DFT results

trigonal Fe3CoPdCu (P3m1, no. 156) by PET-OMat-S (machine-learned potential) (remark: without LO-TO splitting) -> highest zone-center phonon 258 cm-1